Simulation summary

| Crystal | Space group | System | Method | Strain energy [meV atom⁻¹] | Uniaxial stress σ (positive in tension) [GPa] |
|---|---|---|---|---|---|
| PbGe4O9 | C2 | uniaxial ε_[100] = +3.6%, ε⊥ = 0 | r2SCAN | 7.883 | 5.804 |
| vacancy-ordered double perovskite Cs2TeBr6 | Fm-3m | under uniaxial strain of -0.75% in the [001] direction | PET-MAD-S 1.6 (machine-learned potential) | 0.098 | -0.102 |